[r²SCAN] fcc Ir Σ5 (210)[001] symmetric tilt grain boundary with Mg segregant, number of solute atoms per unit GB area = 1.21 nm⁻² (remark: this method missed its lab check): segregation energy from its most stable site in bulk Ir (negative if bound) (most stable site) = -0.52 eV